Compound; Space group; Case; Method; Calculated band-gap energy [eV]; experimental value
tetragonal CuKCs4O2Te; P4/mmm; -; r2SCANh; 1.74; -
orthorhombic Hg2CuBSe2S2; Pmn21; -; PBEsol+D3(BJ); 0.22; -
orthorhombic SnAu2Ba2SbGe4; Amm2; -; r2SCAN+rVV10; 0.00; -
monoclinic ZnN6; P21/c; -; HSE06+D3(BJ); 5.00; -
orthorhombic Cd3HgTe4; Pmm2; -; r2SCAN; 0.69; Cd0.75Hg0.25Te (alloy, F-43m): optical gap = 1.15 eV (film, electrodeposited as x = 0.72, annealed at 300 C with Hg loss, optical absorption)
Mg2ZrN2; P-3m1; -3% uniaxial strain along [0001], other dimensions held; r2SCAN; 0.00; -
tetragonal GaCu3Mg4; P4/mmm; fixed Mg4Au3Ga cell; HSE06; 0.00; -
tetragonal SnPt2TiCa; I-4m2; -; HISS; 0.00; -